Relaxed structures from a DFT study of the reaction COOH* → CO2* + H* on Ru(10-15) precovered with 8.9 CO per nm²

They can include metastable forms and reference structures, such as a clean host or a free molecule. Learned potentials proposed many of the starting structures, and made any amorphous part.

A slab (C12O12Ru80), relaxed in rev-vdW-DF2 with the first 40 atoms held:
104
Lattice="12.5651 0 0 -1.1695 10.7792 0 0 0 22.5" pbc="T T F"
Ru 6.883 0.747 6
Ru 6.591 3.442 6
Ru 6.299 6.136 6
Ru 6.006 8.831 6
Ru 0.308 0.034 6.134
Ru 0.016 2.728 6.134
Ru -0.276 5.423 6.134
Ru -0.569 8.118 6.134
Ru 4.544 1.856 6.804
Ru 4.252 4.551 6.804
Ru 3.96 7.246 6.804
Ru 3.667 9.941 6.804
Ru 10.535 1.143 6.937
Ru 10.242 3.838 6.937
Ru 9.95 6.533 6.937
Ru 9.657 9.227 6.937
Ru 2.498 0.271 7.607
Ru 2.205 2.966 7.607
Ru 1.913 5.661 7.607
Ru 1.621 8.355 7.607
Ru 8.196 2.252 7.741
Ru 7.903 4.947 7.741
Ru 7.611 7.642 7.741
Ru 7.318 10.337 7.741
Ru 0.159 1.381 8.411
Ru -0.134 4.075 8.411
Ru -0.426 6.77 8.411
Ru -0.718 9.465 8.411
Ru 6.149 0.667 8.544
Ru 5.857 3.362 8.544
Ru 5.564 6.057 8.544
Ru 5.272 8.752 8.544
Ru 10.385 2.49 9.214
Ru 10.092 5.185 9.214
Ru 9.8 7.88 9.214
Ru 9.508 10.574 9.214
Ru 3.81 1.777 9.348
Ru 3.518 4.471 9.348
Ru 3.225 7.166 9.348
Ru 2.933 9.861 9.348
Ru 8.33 0.909 9.998
Ru 8.036 3.602 10.004
Ru 7.742 6.294 9.993
Ru 7.445 8.985 9.994
Ru 1.741 0.187 10.134
Ru 1.479 2.893 10.139
Ru 1.17 5.566 10.11
Ru 0.887 8.281 10.134
Ru 5.995 2.019 10.785
Ru 5.709 4.684 10.798
Ru 5.405 7.424 10.798
Ru 5.114 10.097 10.786
Ru 11.691 3.998 10.924
Ru 11.118 9.37 10.9
Ru 11.987 1.3 10.956
Ru 11.389 6.697 10.95
Ru 3.881 0.417 11.568
Ru 3.622 3.118 11.644
Ru 3.334 5.807 11.608
Ru 3.047 8.516 11.639
Ru 9.651 2.404 11.689
Ru 9.35 5.124 11.685
Ru 9.056 7.793 11.665
Ru 8.755 10.497 11.668
Ru 1.61 1.569 12.327
Ru 1.276 4.203 12.348
Ru 1.036 6.907 12.423
Ru 0.742 9.627 12.393
Ru 7.553 0.822 12.539
Ru 7.302 3.515 12.514
Ru 6.731 8.908 12.513
Ru 6.957 6.208 12.556
Ru 11.84 2.609 13.155
Ru 11.55 5.263 13.246
Ru 10.91 10.758 13.222
C 9.834 3.854 13.345
Ru 4.958 4.651 13.261
Ru 4.692 7.302 13.266
Ru 11.175 8.032 13.276
Ru 4.33 9.99 13.348
Ru 5.195 1.952 13.352
C 9.314 9.178 13.37
O 8.317 9.096 14.138
O 8.931 3.69 14.194
C 1.657 6.969 14.223
C -0.289 9.576 14.306
C 8.008 0.867 14.399
C 7.405 6.243 14.411
C 4.721 0.509 14.747
C 11.566 1.058 14.771
C 5.456 3.229 14.821
C 4.898 8.818 14.815
C -0.299 4.622 14.904
C 10.819 7.146 14.929
O 2.007 6.997 15.324
O 0.259 9.646 15.357
O 8.258 0.891 15.521
O 7.646 6.262 15.536
O 4.236 0.457 15.813
O 11.272 1.305 15.871
O 5.637 3.558 15.933
O 0.117 4.339 15.944
O 5.175 8.537 15.92
O 10.542 6.898 16.026
